formula; case; functional; remark; A_iso(¹³C) [MHz]; b(¹³C) (where A∥ = a + 2b) [MHz]; net unpaired spin inside the atomic Voronoi polyhedron [electrons]
zinc-blende silicon carbide; carbon–silicon divacancy (V_{C}–V_{Si}), 3C polytype, charge +1, spin 3/2, about C3v symmetry, nucleus: C with 3 Si at 1.84 to 1.85 Å, with the most spin, mean of 3 alike; PBEsol on HSE06 geometries; "a state with opposed spins is lower; not HSE06's ground state"; 29.3; 19.1; 0.691